We ran DFT-r2SCAN on Ti3B4 in Immm, no. 71 and found that its compression modulus is 233 GPa.

We ran RPBE on Pd5TlAs in P4/mmm, no. 123 and found that its E_ads of OOH (RPBE) is 3.77 eV and its relative adsorption energy Ead(O) − Ead(OOH) at the RPBE level is -2.08 eV.